Relaxed structures from a DFT study of interstitial Cl in InAl7N8 (Cm)

They can include metastable forms and reference structures, such as a clean host or a free molecule. Learned potentials proposed many of the starting structures, and made any amorphous part.

A periodic cell (Al28ClIn4N32, charge -3), relaxed in r2SCAN with forces of up to 0.34 eV/Å left:
65
Lattice="-5.0701 6.3149 5.4776 5.0701 6.3149 -5.4776 -5.1002 6.3149 -5.4806" pbc="T T T"
Al -0.065 11.03 -8.293
N -0.547 9.401 -7.549
Al 2.367 9.481 -7.469
Al -2.459 9.457 -7.293
Al -2.512 12.573 -7.26
N -0.595 12.579 -7.263
Al -2.596 15.76 -7.285
Cl -4.188 8.477 -5.852
N -2.216 6.46 -5.569
N 2.131 9.457 -5.512
In -0.04 9.569 -5.506
In -5.048 12.465 -5.5
N -2.159 9.646 -5.417
N -2.936 12.604 -5.428
Al -5.132 15.809 -5.436
N -3.154 15.785 -5.448
In -5.105 18.74 -5.358
N -5.71 14.232 -4.595
Al -2.238 7.983 -4.549
N -5.886 10.85 -4.505
Al -2.268 11.144 -4.456
Al -2.533 14.21 -4.539
Al 2.085 7.708 -4.439
N -0.249 7.799 -4.377
N -6.045 17.033 -4.381
N -0.368 11.314 -4.34
Al -5.067 14.156 -2.853
N -3.247 4.771 -2.779
Al -5.174 7.822 -2.835
N -3.168 7.909 -2.82
Al -5.073 10.948 -2.837
N -3.155 11 -2.776
N -3.203 14.168 -2.777
Al -0.106 4.694 -2.715
N 1.825 4.703 -2.637
Al 0 7.869 -2.586
Al 0.047 11.128 -2.573
N 1.85 7.83 -2.518
N -0.867 3.161 -1.952
N -0.753 6.285 -1.95
N -5.783 9.416 -2.02
N -5.562 12.559 -2.04
Al -2.627 6.317 -1.889
Al -2.525 9.459 -1.867
Al -7.459 12.648 -1.9
N -0.803 12.647 -1.908
N -0.608 9.488 -1.8
Al -2.669 12.595 -1.805
N -3.047 9.405 -0.075
Al -1.009 2.958 0.013
N -3.127 6.343 -0.039
Al -5.032 6.378 0.035
In -5.133 9.453 -0.041
N -3.34 12.487 -0.031
Al -5.333 12.578 -0.028
Al -7.706 11.195 0.844
Al -2.487 7.901 0.881
Al -2.714 10.973 0.949
Al -2.664 4.79 0.976
N -5.737 7.784 1.014
N -5.758 11.071 1.034
N -1.127 1.441 1.13
N -3.111 7.868 2.665
N -3.123 4.745 2.821
Al -5.125 7.878 2.799

A periodic cell (Al28ClIn4N32, charge -2, atomic moments summing to 0.6 μB), relaxed in r2SCAN with forces of up to 0.28 eV/Å left:
65
Lattice="-5.0701 6.3149 5.4776 5.0701 6.3149 -5.4776 -5.1002 6.3149 -5.4806" pbc="T T T"
Al -0.051 11.035 -8.279
N -0.553 9.408 -7.607
Al 2.328 9.463 -7.471
Al -2.445 9.459 -7.317
Al -2.508 12.572 -7.273
N -0.587 12.594 -7.303
Al -2.603 15.749 -7.274
Cl -4.223 8.699 -5.915
In -4.994 12.34 -5.571
N -2.907 6.299 -5.462
N 2.102 9.434 -5.499
In -0.057 9.495 -5.525
Al -5.108 15.704 -5.466
In -5.086 6.322 -5.418
N -2.16 9.58 -5.427
N -2.806 12.627 -5.436
N -3.154 15.77 -5.436
Al -2.359 7.913 -4.55
N -5.687 14.152 -4.598
N -0.428 7.699 -4.453
Al -2.282 11.114 -4.485
Al -2.511 14.2 -4.525
N -5.762 17.189 -4.531
Al 2.24 7.732 -4.437
N -6.014 10.908 -4.38
N -0.364 11.271 -4.373
N -6.111 7.827 -4.337
N -3.261 4.77 -2.793
Al -5.165 7.88 -2.765
N -3.221 7.924 -2.806
Al -5.127 10.982 -2.77
N -3.178 11.017 -2.766
Al -5.096 14.113 -2.839
N -3.221 14.131 -2.765
Al -0.068 4.735 -2.678
N 1.925 4.697 -2.734
Al -0.043 7.847 -2.663
N 1.83 7.83 -2.584
Al 0.018 11.091 -2.617
N -0.92 3.187 -2.015
N -0.822 6.326 -2.01
Al -2.658 6.327 -1.884
N -5.786 9.435 -1.941
Al -2.516 9.453 -1.881
N -0.728 12.646 -1.91
N -0.603 9.468 -1.829
Al -7.567 12.619 -1.823
N -5.66 12.577 -1.844
Al -2.609 12.596 -1.834
Al -1.036 3.091 0.03
N -3.176 6.343 -0.042
Al -5.088 6.376 0.023
N -2.924 9.42 -0.043
In -5.026 9.459 0.002
N -3.198 12.51 -0.016
Al -5.102 12.55 -0.003
Al -2.464 7.842 0.889
Al -7.585 11.041 0.938
Al -2.526 10.983 0.925
Al -2.762 4.814 1.02
N -5.708 7.809 1.031
N -5.718 11.128 1.001
N -3.097 7.852 2.691
Al -5.103 7.915 2.792
N -3.179 4.729 2.876

A periodic cell (Al28ClIn4N32, charge +1), relaxed in r2SCAN with forces of up to 0.23 eV/Å left:
65
Lattice="-5.0701 6.3149 5.4776 5.0701 6.3149 -5.4776 -5.1002 6.3149 -5.4806" pbc="T T T"
Al -0.016 11.042 -8.266
Al -2.445 9.432 -7.607
N -0.604 9.434 -7.527
Al 2.415 9.432 -7.438
Al -2.506 12.567 -7.302
N -0.6 12.582 -7.307
Al -2.608 15.749 -7.29
Cl -3.982 9.429 -5.995
N -2.96 6.323 -5.467
In -5.079 6.353 -5.481
In -0.054 9.432 -5.506
N 2.146 9.431 -5.482
In -5.078 12.512 -5.481
N -2.959 12.543 -5.466
Al -0.019 12.631 -5.48
N -3.176 15.748 -5.458
N -2.464 9.432 -5.228
Al -2.556 14.169 -4.563
Al 2.354 7.739 -4.45
N -5.743 14.256 -4.521
N -5.745 17.239 -4.519
Al -2.356 7.735 -4.407
N -0.488 7.694 -4.433
N -5.953 7.899 -4.406
N -5.952 10.966 -4.408
Al -2.357 11.129 -4.408
N -0.489 11.171 -4.433
N -3.207 4.717 -2.769
Al -0.048 4.713 -2.764
N 1.919 4.721 -2.794
Al -5.088 14.141 -2.789
N -3.209 14.148 -2.769
Al 0.005 7.827 -2.654
Al -5.131 7.872 -2.742
N -3.192 7.856 -2.723
Al -5.131 10.994 -2.743
N -3.192 11.013 -2.723
Al 0.005 11.039 -2.654
N 1.88 7.823 -2.631
N -0.723 6.254 -1.952
N -5.794 9.433 -1.969
N -0.724 12.612 -1.952
N -0.768 3.119 -1.911
Al -2.513 9.434 -1.852
Al -2.611 6.263 -1.833
N -0.599 9.433 -1.828
Al -7.578 12.614 -1.826
N -5.671 12.599 -1.831
Al -2.611 12.604 -1.83
N -3.18 6.309 -0.019
In -5.062 9.431 -0.02
N -2.956 9.433 -0.027
Al -0.021 9.434 0.017
Al -5.091 12.548 -0.004
N -3.183 12.556 -0.017
Al -0.996 3.117 0.079
Al -2.513 7.845 0.874
Al -7.627 11.013 0.914
Al -2.515 11.02 0.875
Al -2.716 4.81 1.025
N -5.756 7.751 0.976
N -5.757 11.114 0.976
Al -5.12 7.838 2.714
N -3.152 7.829 2.68
N -3.19 4.729 2.844

A periodic cell (Al56ClIn8N64, charge +1), relaxed in r2SCAN with forces of up to 0.12 eV/Å left:
129
Lattice="-10.1702 -6.3149 -0.003 10.1702 -6.3149 0.003 0.0301 -6.3149 10.9582" pbc="T T T"
In -5.08 -9.473 0.002
N -2.972 -9.473 0.006
Al -0.03 -9.472 0.04
N 1.926 -9.472 0.03
N -8.05 -6.32 0.01
Al -5.11 -6.317 0.034
N -3.165 -6.324 0.02
N 2.12 -6.31 0.014
Al 5.061 -6.313 0.037
N 7.005 -6.307 0.024
Al -0.016 -3.157 0.033
N 1.933 -3.157 0.039
Al 2.543 -11.058 0.942
Al 2.543 -7.887 0.942
Al 7.644 -7.872 0.901
Al -2.526 -4.759 0.898
Al -2.547 -11.049 0.953
N -0.673 -10.941 1.005
N -0.673 -8.005 1.006
Al -7.604 -7.893 0.954
Al -2.547 -7.896 0.953
N -5.73 -7.778 1.022
N 4.419 -7.78 1.001
N 4.44 -4.852 1.025
N -5.752 -4.85 0.998
Al 2.566 -4.736 0.957
N -0.651 -4.627 1.004
N -0.651 -1.688 1.005
Al -0.038 -11.053 2.74
N 1.864 -11.066 2.737
Al 5.056 -11.066 2.734
Al -10.122 -7.891 2.726
Al -0.038 -7.892 2.74
N 1.864 -7.879 2.737
Al 5.056 -7.879 2.734
N 7.008 -7.87 2.699
N -3.162 -4.76 2.696
Al 0.049 -4.739 2.728
N -3.166 -11.076 2.772
N -8.226 -7.904 2.758
Al -5.084 -7.872 2.766
N -3.166 -7.87 2.772
Al 5.086 -4.758 2.769
N 1.944 -4.726 2.761
Al 7.754 -9.473 3.345
N -0.688 -9.473 3.521
Al 2.446 -9.473 3.53
N -5.772 -6.299 3.537
N 4.398 -6.331 3.539
N -0.593 -3.158 3.467
Al -2.486 -12.645 3.647
Al 2.507 -12.63 3.648
Al -2.593 -9.473 3.65
N 4.325 -9.472 3.576
Al -2.486 -6.3 3.647
Al 2.507 -6.316 3.647
N -0.572 -12.644 3.66
Al -7.563 -9.472 3.656
N -5.642 -9.472 3.665
N -0.572 -6.301 3.66
Cl 6.225 -9.472 4.968
N -2.93 -12.661 5.499
N 1.935 -12.653 5.485
Al 0.017 -12.628 5.496
In 5.117 -12.581 5.503
N -8.035 -9.472 5.481
Al -5.086 -9.472 5.512
N -3.124 -9.472 5.501
In 0.01 -9.472 5.476
N 2.188 -9.472 5.49
In 10.174 -9.472 5.481
In 5.117 -6.362 5.502
N -2.93 -6.283 5.499
Al 0.017 -6.315 5.495
N 1.935 -6.291 5.485
Al 4.125 -9.472 5.559
N 7.695 -9.473 5.783
Al 2.572 -14.224 6.435
Al -7.598 -11.034 6.432
Al -2.518 -11.048 6.429
Al -2.518 -7.896 6.429
N -0.506 -14.053 6.537
N -0.622 -11.164 6.489
Al 2.43 -11.166 6.517
N -5.712 -10.949 6.48
N -5.712 -7.994 6.48
N -0.622 -7.779 6.489
Al 2.43 -7.778 6.517
N -0.506 -4.891 6.537
Al -2.349 -14.089 6.573
Al 7.821 -11.171 6.576
N 4.279 -11 6.567
N 4.279 -7.943 6.567
Al -5.075 -11.038 8.228
N -3.154 -11.039 8.233
Al 5.071 -11.032 8.247
Al -5.075 -7.907 8.228
N -3.154 -7.906 8.233
Al 5.071 -7.913 8.246
N -3.175 -14.214 8.263
Al 0.068 -14.186 8.275
N 1.966 -14.191 8.262
Al -10.103 -11.073 8.273
N -8.204 -11.069 8.259
Al -0.032 -11.075 8.262
N 1.867 -11.081 8.299
N 6.995 -11.046 8.266
Al -0.032 -7.87 8.262
N 1.867 -7.864 8.299
N -0.71 -12.643 9.013
N -5.755 -9.472 8.995
N 4.376 -9.472 9.013
N -0.71 -6.301 9.012
Al -2.474 -15.787 9.138
N -0.546 -15.787 9.145
Al 2.536 -15.787 9.145
Al -2.488 -9.473 9.121
N -0.576 -9.472 9.147
Al -7.548 -12.625 9.153
N -5.635 -12.629 9.15
Al -2.595 -12.627 9.151
Al 2.622 -12.634 9.156
N 4.535 -12.63 9.154
Al 7.575 -12.633 9.154
Al 2.485 -9.472 9.15
In -10.126 -12.626 10.951
In 0.044 -12.635 10.954
In -5.044 -9.473 10.952
N -2.933 -9.473 10.95

A periodic cell (Al28ClIn4N32, atomic moments summing to 0.8 μB), relaxed in r2SCAN with forces of up to 0.11 eV/Å left:
65
Lattice="-5.0701 6.3149 5.4776 5.0701 6.3149 -5.4776 -5.1002 6.3149 -5.4806" pbc="T T T"
Al -0.028 10.989 -8.129
N -0.732 9.412 -7.426
Al -2.613 9.453 -7.321
Al -2.526 12.604 -7.332
N -0.618 12.604 -7.309
Al -2.613 15.755 -7.32
In 0.005 9.349 -5.474
N 2.136 9.399 -5.473
N -3.216 9.525 -5.509
N -2.973 12.604 -5.501
Al -0.034 12.605 -5.465
N -3.216 15.68 -5.508
Al -1.058 6.288 -5.434
Cl 0.961 6.29 -4.904
Al -2.531 11.034 -4.572
Al -2.531 14.173 -4.571
Al 2.754 7.904 -4.525
Al -2.818 8.004 -4.462
N -5.766 10.938 -4.486
N -0.655 11.107 -4.534
N -5.766 14.268 -4.486
N -0.995 7.894 -4.4
N -5.524 8.043 -4.443
N -5.521 17.162 -4.442
Al -0.048 4.727 -2.784
N 1.938 4.71 -2.757
Al -0.047 7.851 -2.784
N 1.938 7.868 -2.756
Al 0.012 10.987 -2.807
Al -5.098 7.903 -2.653
Al -5.128 11.039 -2.732
N -3.176 11.033 -2.74
Al -5.128 14.167 -2.732
N -3.176 14.173 -2.738
N -3.229 4.677 -2.617
N -3.229 7.9 -2.619
N -0.53 12.603 -2.122
N -0.704 6.289 -1.99
Al -7.726 12.604 -1.991
Al -2.414 12.602 -1.969
N -5.802 9.479 -1.95
N -5.836 12.603 -1.872
Al -2.494 3.109 -1.829
N -0.583 3.128 -1.837
Al -2.597 6.289 -1.822
N -0.583 9.449 -1.837
Al -2.494 9.468 -1.83
N -2.147 12.6 -0.113
In 0.014 12.602 -0.074
Al -0.008 3.199 -0.006
N -3.153 6.289 0.021
In 0.022 6.287 -0.036
Al -0.009 9.376 -0.006
In -5.066 9.545 0.002
N -2.935 9.491 0.004
N -8.028 12.603 -0.027
Al -2.534 4.699 0.914
N -5.725 7.787 0.944
Al -2.534 7.878 0.915
Al -7.891 10.886 1.017
Al -2.314 10.984 0.952
N -6.067 10.999 1.077
N -3.178 4.676 2.704
Al -5.058 7.905 2.671
N -3.179 7.901 2.704

A periodic cell (Al28ClIn4N32, atomic moments summing to 0.8 μB), relaxed in r2SCAN:
65
Lattice="-5.0701 6.3149 5.4776 5.0701 6.3149 -5.4776 -5.1002 6.3149 -5.4806" pbc="T T T"
Al -0.027 11.046 -8.28
N -0.559 9.433 -7.564
Al 2.364 9.431 -7.49
Al -2.443 9.43 -7.364
Al -2.51 12.559 -7.298
N -0.6 12.591 -7.316
Al -2.605 15.747 -7.288
Cl -4.118 9.504 -5.714
N -2.951 6.334 -5.465
In -5.081 6.384 -5.476
In 0.014 9.428 -5.517
N 2.125 9.432 -5.5
In -5.081 12.483 -5.469
N -2.948 12.529 -5.465
N -3.173 15.747 -5.451
N -2.114 9.419 -5.39
Al -2.553 14.151 -4.563
Al 2.307 7.715 -4.451
Al -2.302 7.79 -4.474
Al -2.306 11.062 -4.479
N -5.747 14.249 -4.533
N -5.744 17.249 -4.536
N -0.411 7.657 -4.424
N -6.021 7.889 -4.406
N -6.036 10.986 -4.395
N -0.413 11.202 -4.427
N -3.227 4.747 -2.784
Al -5.138 7.877 -2.773
N -3.178 7.877 -2.777
Al -5.14 10.989 -2.771
N -3.179 10.985 -2.779
Al -5.098 14.135 -2.802
N -3.228 14.116 -2.785
Al -0.064 4.678 -2.747
N 1.915 4.686 -2.739
Al 0.008 7.812 -2.64
N 1.877 7.82 -2.613
Al 0.004 11.049 -2.642
N -0.87 3.113 -1.997
N -5.788 9.432 -1.974
N -0.725 6.242 -1.944
Al -2.515 9.432 -1.858
Al -2.613 12.579 -1.852
N -0.728 12.618 -1.949
Al -2.611 6.283 -1.848
N -0.602 9.43 -1.832
Al -7.581 12.618 -1.819
N -5.671 12.591 -1.834
Al -1.072 3.122 0.033
Al -5.08 6.337 -0.013
N -3.183 6.35 -0.027
In -5.065 9.431 -0.022
N -2.96 9.433 -0.027
Al -0.024 9.433 0.019
Al -5.077 12.525 -0.011
N -3.18 12.516 -0.028
Al -2.519 7.87 0.917
Al -7.624 11.026 0.915
Al -2.516 10.996 0.914
Al -2.773 4.836 1.03
N -5.754 7.753 0.973
N -5.755 11.11 0.974
Al -5.136 7.868 2.729
N -3.159 7.864 2.745
N -3.198 4.729 2.869

A periodic cell (Al28ClIn4N32, charge +1), relaxed in HSE06 with forces of up to 0.15 eV/Å left:
65
Lattice="-5.0701 6.3149 5.4776 5.0701 6.3149 -5.4776 -5.1002 6.3149 -5.4806" pbc="T T T"
Al -0.029 11.034 -8.264
Al -2.484 9.432 -7.748
N -0.659 9.433 -7.512
Al 2.427 9.433 -7.443
Al -2.507 12.561 -7.306
N -0.605 12.578 -7.31
Al -2.604 15.748 -7.292
Cl -3.871 9.434 -5.981
N -2.964 6.329 -5.466
In -5.075 6.353 -5.48
In -0.093 9.432 -5.5
N 2.146 9.431 -5.49
In -5.074 12.512 -5.479
N -2.963 12.537 -5.466
Al -0.02 12.627 -5.479
N -3.179 15.747 -5.466
N -2.504 9.433 -5.052
Al -2.562 14.169 -4.571
Al 2.375 7.758 -4.453
N -5.746 14.252 -4.526
N -5.747 17.243 -4.526
Al -2.354 7.714 -4.364
N -0.488 7.69 -4.428
N -5.926 7.907 -4.417
N -5.926 10.959 -4.417
Al -2.354 11.151 -4.364
N -0.487 11.175 -4.428
N -3.215 4.707 -2.773
Al -0.06 4.713 -2.773
N 1.903 4.739 -2.833
Al -5.1 14.146 -2.787
N -3.216 14.158 -2.773
N -3.193 7.833 -2.684
Al 0.011 7.823 -2.655
Al -5.127 7.87 -2.738
Al -5.127 10.996 -2.739
N -3.193 11.033 -2.684
Al 0.011 11.043 -2.654
N 1.888 7.822 -2.635
N -5.789 9.433 -1.963
N -0.752 3.118 -1.917
N -0.72 6.249 -1.945
N -0.722 12.617 -1.945
Al -2.613 6.246 -1.823
Al -2.516 9.433 -1.85
N -0.598 9.433 -1.829
Al -7.579 12.619 -1.828
N -5.676 12.603 -1.833
Al -2.614 12.62 -1.821
Al -0.954 3.118 0.045
N -3.179 6.286 -0.018
In -5.062 9.432 -0.021
N -2.961 9.433 -0.02
Al -0.025 9.433 0.013
Al -5.091 12.553 -0.002
N -3.18 12.579 -0.017
Al -2.518 7.826 0.848
Al -2.518 11.04 0.849
Al -7.633 11.012 0.906
Al -2.695 4.792 1.023
N -5.762 7.755 0.965
N -5.762 11.111 0.966
N -3.168 7.811 2.644
Al -5.13 7.837 2.704
N -3.181 4.728 2.842

A periodic cell (Al28ClIn4N32, charge -3), relaxed in HSE06:
65
Lattice="-5.0701 6.3149 5.4776 5.0701 6.3149 -5.4776 -5.1002 6.3149 -5.4806" pbc="T T T"
Al -0.062 11.031 -8.294
N -0.539 9.404 -7.546
Al 2.364 9.482 -7.473
Al -2.453 9.457 -7.295
Al -2.511 12.571 -7.257
N -0.595 12.582 -7.264
Al -2.596 15.759 -7.285
Cl -4.181 8.478 -5.857
N -2.212 6.464 -5.573
N 2.125 9.456 -5.513
In -0.041 9.566 -5.507
In -5.051 12.466 -5.497
N -2.166 9.639 -5.416
N -2.945 12.599 -5.427
Al -5.131 15.806 -5.435
N -3.154 15.784 -5.449
In -5.11 18.755 -5.36
N -5.708 14.229 -4.599
Al -2.238 7.98 -4.545
N -5.886 10.853 -4.506
Al -2.27 11.141 -4.454
Al -2.532 14.208 -4.54
Al 2.095 7.706 -4.436
N -0.247 7.805 -4.376
N -6.038 17.045 -4.388
N -0.368 11.309 -4.346
Al -5.07 14.155 -2.853
N -3.245 4.773 -2.78
Al -5.174 7.823 -2.836
N -3.166 7.907 -2.816
Al -5.077 10.945 -2.836
N -3.158 10.998 -2.775
N -3.205 14.168 -2.78
Al -0.106 4.692 -2.712
N 1.829 4.702 -2.636
Al -0.001 7.869 -2.586
Al 0.043 11.133 -2.577
N 1.851 7.826 -2.516
N -5.782 9.413 -2.014
N -5.567 12.556 -2.045
N -0.871 3.16 -1.949
Al -2.626 6.316 -1.888
N -0.749 6.283 -1.942
Al -2.523 9.457 -1.87
N -0.803 12.646 -1.898
Al -7.466 12.655 -1.903
N -0.605 9.491 -1.799
Al -2.673 12.594 -1.807
N -3.046 9.408 -0.077
Al -1.015 2.958 0.017
N -3.124 6.342 -0.037
Al -5.031 6.379 0.035
In -5.13 9.452 -0.04
N -3.338 12.488 -0.028
Al -5.341 12.579 -0.024
Al -7.709 11.201 0.841
Al -2.486 7.904 0.878
Al -2.665 4.788 0.977
N -5.734 7.786 1.013
Al -2.712 10.972 0.951
N -5.752 11.069 1.036
N -1.12 1.437 1.127
N -3.11 7.872 2.657
N -3.127 4.744 2.822
Al -5.127 7.877 2.803

A periodic cell (Al28ClIn4N32, charge -2, net moment 1 μB), relaxed in HSE06 with forces of up to 0.11 eV/Å left:
65
Lattice="-5.0701 6.3149 5.4776 5.0701 6.3149 -5.4776 -5.1002 6.3149 -5.4806" pbc="T T T"
Al -0.051 11.035 -8.283
N -0.547 9.411 -7.602
Al 2.328 9.463 -7.468
Al -2.443 9.461 -7.315
Al -2.512 12.572 -7.271
N -0.589 12.593 -7.305
Al -2.607 15.751 -7.274
Cl -4.226 8.698 -5.921
In -4.995 12.333 -5.572
N -2.914 6.293 -5.462
N 2.102 9.436 -5.497
In -0.062 9.489 -5.523
Al -5.106 15.705 -5.464
In -5.09 6.328 -5.425
N -2.15 9.571 -5.425
N -2.804 12.636 -5.433
N -3.152 15.771 -5.434
Al -2.36 7.907 -4.55
N -5.686 14.153 -4.6
N -0.427 7.697 -4.454
Al -2.294 11.108 -4.497
Al -2.504 14.202 -4.523
N -5.754 17.201 -4.54
Al 2.247 7.735 -4.441
N -6.025 10.911 -4.373
N -0.37 11.265 -4.379
N -6.104 7.834 -4.343
N -3.26 4.768 -2.793
Al -5.171 7.885 -2.762
N -3.224 7.927 -2.806
Al -5.129 10.98 -2.767
N -3.174 11.013 -2.766
Al -5.097 14.116 -2.839
N -3.222 14.134 -2.766
Al -0.064 4.736 -2.668
N 1.933 4.696 -2.741
Al -0.039 7.844 -2.665
N 1.834 7.832 -2.591
Al 0.012 11.089 -2.623
N -0.923 3.187 -2.013
N -0.826 6.329 -2.008
Al -2.662 6.327 -1.884
N -5.787 9.436 -1.928
Al -2.514 9.453 -1.879
N -0.728 12.643 -1.907
N -0.601 9.465 -1.83
Al -7.564 12.616 -1.822
N -5.657 12.578 -1.84
Al -2.611 12.596 -1.838
Al -1.04 3.105 0.029
N -3.181 6.345 -0.041
Al -5.092 6.374 0.023
N -2.931 9.42 -0.043
In -5.027 9.459 0.008
Al -5.1 12.545 0.001
N -3.195 12.512 -0.018
Al -2.463 7.842 0.888
Al -7.583 11.04 0.94
Al -2.521 10.984 0.921
Al -2.771 4.813 1.02
N -5.699 7.813 1.028
N -5.714 11.121 1.007
N -3.09 7.848 2.69
Al -5.102 7.914 2.794
N -3.186 4.731 2.876

A periodic cell (Al28ClIn4N32, charge +1), relaxed in DD-RSH-CAM with forces of up to 0.13 eV/Å left:
65
Lattice="-5.0701 6.3149 5.4776 5.0701 6.3149 -5.4776 -5.1002 6.3149 -5.4806" pbc="T T T"
Al -0.035 11.031 -8.264
Al -2.504 9.433 -7.811
N -0.686 9.433 -7.516
Al 2.436 9.433 -7.436
Al -2.509 12.564 -7.306
N -0.609 12.574 -7.308
Al -2.603 15.748 -7.293
Cl -3.812 9.433 -5.974
N -2.96 6.332 -5.464
In -5.075 6.354 -5.48
In -0.123 9.433 -5.497
N 2.145 9.433 -5.493
In -5.076 12.512 -5.481
N -2.961 12.533 -5.463
Al -0.02 12.624 -5.477
N -3.179 15.748 -5.465
N -2.497 9.433 -4.978
Al -2.563 14.169 -4.571
Al 2.38 7.771 -4.46
N -5.748 14.253 -4.526
N -5.748 17.242 -4.526
N -0.486 7.683 -4.423
N -5.92 7.916 -4.42
N -5.92 10.949 -4.42
N -0.486 11.183 -4.423
Al -2.351 7.704 -4.344
Al -2.351 11.162 -4.344
N 1.894 4.75 -2.852
N -3.219 4.702 -2.771
Al -0.063 4.716 -2.777
Al -5.105 14.149 -2.786
N -3.219 14.164 -2.771
N -3.199 7.824 -2.671
Al 0.013 7.82 -2.655
Al -5.131 7.868 -2.737
Al -5.131 10.997 -2.737
N -3.2 11.041 -2.671
Al 0.013 11.045 -2.655
N 1.89 7.824 -2.639
N -5.79 9.432 -1.966
N -0.739 3.118 -1.912
N -0.722 6.248 -1.947
Al -2.515 9.433 -1.854
N -0.721 12.618 -1.947
Al -2.614 6.241 -1.82
N -0.597 9.432 -1.832
Al -7.579 12.616 -1.829
N -5.678 12.606 -1.83
Al -2.614 12.624 -1.821
Al -0.933 3.118 0.036
N -3.176 6.28 -0.018
In -5.064 9.433 -0.021
N -2.96 9.432 -0.025
Al -0.029 9.433 0.013
Al -5.089 12.556 0.001
N -3.175 12.586 -0.018
Al -2.517 7.822 0.836
Al -2.517 11.043 0.836
Al -7.632 11.012 0.907
Al -2.69 4.78 1.018
N -5.765 7.751 0.965
N -5.765 11.115 0.965
N -3.176 7.8 2.626
Al -5.133 7.835 2.7
N -3.181 4.726 2.84

A periodic cell (Al28ClIn4N32, charge -3), relaxed in DD-RSH-CAM:
65
Lattice="-5.0701 6.3149 5.4776 5.0701 6.3149 -5.4776 -5.1002 6.3149 -5.4806" pbc="T T T"
Al -0.06 11.031 -8.294
N -0.539 9.407 -7.546
Al 2.368 9.481 -7.474
Al -2.45 9.457 -7.294
Al -2.513 12.571 -7.254
N -0.598 12.582 -7.263
Al -2.597 15.758 -7.287
Cl -4.184 8.478 -5.859
N -2.206 6.46 -5.572
N 2.128 9.458 -5.514
In -0.042 9.562 -5.505
In -5.056 12.473 -5.494
N -2.165 9.632 -5.416
N -2.946 12.595 -5.426
Al -5.132 15.808 -5.435
N -3.151 15.78 -5.45
In -5.124 18.763 -5.365
N -5.71 14.236 -4.594
Al -2.239 7.975 -4.547
N -5.888 10.856 -4.504
Al -2.271 11.134 -4.459
Al -2.53 14.202 -4.541
Al 2.103 7.707 -4.435
N -0.249 7.803 -4.376
N -6.033 17.051 -4.39
N -0.373 11.306 -4.349
Al -5.07 14.159 -2.852
N -3.244 4.772 -2.779
Al -5.178 7.826 -2.832
N -3.164 7.906 -2.813
Al -5.08 10.946 -2.835
N -3.159 10.995 -2.776
N -3.207 14.169 -2.782
Al -0.107 4.692 -2.713
N 1.83 4.701 -2.637
Al 0 7.866 -2.59
Al 0.042 11.133 -2.583
N 1.849 7.825 -2.519
N -5.784 9.415 -2.013
N -5.566 12.559 -2.045
N -0.872 3.16 -1.949
Al -2.625 6.315 -1.887
N -0.749 6.283 -1.944
Al -2.522 9.457 -1.867
N -0.806 12.644 -1.906
Al -7.462 12.652 -1.9
N -0.604 9.489 -1.8
Al -2.675 12.594 -1.812
N -3.043 9.408 -0.075
Al -1.016 2.965 0.019
N -3.126 6.343 -0.035
Al -5.033 6.375 0.038
In -5.13 9.451 -0.038
N -3.333 12.49 -0.028
Al -5.341 12.579 -0.018
Al -7.703 11.198 0.842
Al -2.487 7.905 0.881
Al -2.662 4.788 0.976
N -5.734 7.782 1.012
Al -2.707 10.97 0.951
N -5.75 11.07 1.038
N -1.119 1.448 1.129
N -3.108 7.871 2.659
N -3.129 4.744 2.819
Al -5.131 7.875 2.801

A periodic cell (Al28ClIn4N32, charge -2, net moment 1 μB), relaxed in DD-RSH-CAM with forces of up to 0.12 eV/Å left:
65
Lattice="-5.0701 6.3149 5.4776 5.0701 6.3149 -5.4776 -5.1002 6.3149 -5.4806" pbc="T T T"
Al -0.048 11.033 -8.282
N -0.546 9.414 -7.598
Al 2.334 9.463 -7.469
Al -2.441 9.462 -7.314
Al -2.511 12.572 -7.27
N -0.589 12.592 -7.303
Al -2.609 15.752 -7.277
Cl -4.229 8.692 -5.924
In -5.002 12.348 -5.567
N 2.108 9.437 -5.498
In -0.065 9.486 -5.519
Al -5.107 15.709 -5.462
In -5.094 6.332 -5.428
N -2.153 9.566 -5.424
N -2.809 12.631 -5.434
N -3.15 15.769 -5.435
Al -2.361 7.905 -4.551
N -5.69 14.164 -4.592
N -0.43 7.694 -4.453
Al -2.295 11.103 -4.5
Al -2.504 14.197 -4.525
N -5.752 17.203 -4.537
Al 2.257 7.736 -4.44
N -6.02 10.913 -4.375
N -0.375 11.263 -4.382
N -6.102 7.839 -4.341
N -3.259 4.766 -2.792
Al -5.173 7.886 -2.76
N -3.223 7.925 -2.803
Al -5.131 10.979 -2.766
N -3.173 11.012 -2.765
Al -5.096 14.122 -2.835
N -3.222 14.135 -2.767
Al -0.068 4.736 -2.672
N 1.934 4.695 -2.741
Al -0.039 7.841 -2.668
N 1.833 7.831 -2.593
Al 0.011 11.09 -2.629
N -0.922 3.186 -2.015
N -0.825 6.327 -2.007
Al -2.66 6.326 -1.883
N -5.789 9.437 -1.931
Al -2.513 9.452 -1.877
N -0.731 12.64 -1.911
N -0.599 9.464 -1.831
Al -7.563 12.614 -1.821
N -5.656 12.58 -1.84
Al -2.612 12.595 -1.839
Al -1.038 3.106 0.032
N -3.179 6.345 -0.038
Al -5.089 6.37 0.026
N -2.931 9.422 -0.042
In -5.031 9.458 0.008
Al -5.098 12.546 0.005
N -3.194 12.514 -0.016
N -7.984 12.607 0.014
Al -2.465 7.846 0.89
Al -7.583 11.042 0.938
Al -2.518 10.983 0.921
Al -2.763 4.813 1.02
N -5.701 7.808 1.026
N -5.716 11.123 1.006
N -3.09 7.848 2.691
Al -5.107 7.911 2.79
N -3.188 4.732 2.872
